Simulation summary

Q: What does r2SCAN give for LiAu2F6 [P321]?
A: The cell volume per atom is 14.3 Å3/atom.

Task: estimate the r2SCAN result for In2Al4PSb5 [Cm].
Answer: calculated direct band gap 0.708 eV

Task: estimate the r2SCAN result for TiAl3-type TaPd3 (-0.5% biaxial strain parallel to (110)).
Answer: average DOS within approximately ±0.2 eV of the Fermi level 0.339 states/eV per atom, average Fermi velocity 5.570 10⁵ m/s, strain-induced change in total energy 1.010 meV per atom and average in-plane normal stress (+ tensile, − compressive) -2.136 GPa

Task: estimate the HSE06 result for NaInBiH [P63mc].
Answer: mass density 5.500 g/cc, mean distance to the closest neighbouring atom 2.314 angstrom, a-axis length 4.623 angstrom, c-axis length 11.35 angstrom and average of the 3 shortest interatomic distances from the Bi site 2.905 angstrom

Q: What does HSE06 give for GdTiO3 [P63/mmc] (remark: doubtful: the run may have ended in a false, metastable or unconverged electronic or spin state)?
A: The calculated E_gap is 0.00 eV.

Q: What does PBEsol give for Pd2Ag2Sn3 [Amm2]?
A: The mass density is 9.280 g/cc, the mean distance to the closest neighbouring atom is 2.764 angstrom, the a-axis length is 4.046 angstrom, the unit-cell parameter b is 4.042 angstrom, the c-axis length is 17.17 angstrom and the average of the 10 shortest interatomic distances from the Pd site is 2.817 angstrom.

Task: estimate the PBEsol result for antiferroelectric KCN.
Answer: cell volume per atom 22.2 Å3/atom

Task: estimate the r2SCAN+D3(BJ) result for Zr2GeAsTe2 [P-4m2].
Answer: R(589 nm) 47.95 %, optical constant n at 589 nm 4.161, optical extinction coefficient at a wavelength of 589 nm 2.311, optical constant n at 193 nm 1.519 and optical extinction coefficient at a wavelength of 193 nm 2.550